DFT results

Compound & Space group & Case & Method & E$_{bind}$ (single He interstitial) [eV] & Excess volume of the cell with one added He atom over the pristine cell [Å³] & He-induced change in net cell magnetic moment (one atom added) [μB] \\
\hline
orthorhombic Ti$_{5}$Nb$_{5}$Ge$_{6}$ & Amm2 & He interstitial defect (He$_\text{i}$) & r2SCAN meta-GGA & -2.11 & 4.3 & 0.00 \\
orthorhombic Ti$_{7}$N$_{8}$ & Cmmm & He interstitial defect (He$_\text{i}$) & r2SCAN meta-GGA & -1.08 & 2.0 & 0.00 \\
C49 zirconium disilicide & - & He interstitial defect (He$_\text{i}$) & r2SCAN meta-GGA & -3.09 & 8.2 & 0.00 \\
hexagonal Y$_{3}$Mo$_{2}$Si$_{3}$ & P6$_{3}$/mcm & He interstitial defect (He$_\text{i}$) & r2SCAN meta-GGA & -1.58 & 6.1 & 0.00 \\
orthorhombic Ti$_{5}$(CN$_{2}$)N$_{5}$ & Pmmm & He interstitial defect (He$_\text{i}$) & r2SCAN meta-GGA & -0.12 & 0.4 & -0.01 \\
Nb4VSi3 & P-31m & interstitial He & r2SCAN meta-GGA & -2.28 & 4.3 & 0.00 \\